First-principles data

GGA-PBEsol run on lithium iron arsenide (P4/nmm), ferromagnetic order finished: density of states within about 0.4 eV of the Fermi level = 0.634 states/eV per atom, spin polarisation near the Fermi level = -25.75 %, largest spin moment on one atom = 0.316 μB
DFT-LDA run on NaSb₃O₉ (P6/mmm) (remark: doubtful) finished: density of states within about 0.4 eV of the Fermi level = 0.513 states/eV per atom
GFN1-xTB (tight binding) run on Chevrel-phase Mo₆AgS₈, +1.5% strain along [11̄00], no Poisson relaxation finished: density of states within about 0.4 eV of the Fermi level = 0.770 states/eV per atom, energy relative to the unstrained cell = 1.071 meV/atom, uniaxial stress, positive in tension = 1.107 GPa
LDA (VWN) run on RuCoNi₂Si₈ (Cmmm), +2.25% equibiaxial strain in (001), other strain components zero finished: density of states within about 0.4 eV of the Fermi level = 0.297 states/eV per atom
DFT-LDA run on PdIr2Si3 (P4mm) finished: density of states within about 0.4 eV of the Fermi level = 0.470 states/eV per atom
PBE+D2 run on NbMo₃S₈ (P6̄m2), +1.5% [0001] uniaxial strain finished: density of states within about 0.4 eV of the Fermi level = 0.188 states/eV per atom
LAK run on Zr₁₀AlGaPb₆ (P3̄1m) finished: density of states within about 0.4 eV of the Fermi level = 0.558 states/eV per atom
GGA-PBEsol run on Fe₃C₂Ge (P6₃/mmc) finished: density of states within about 0.4 eV of the Fermi level = 0.765 states/eV per atom, spin polarisation near the Fermi level = -34.96 %, largest spin moment on one atom = 1.319 μB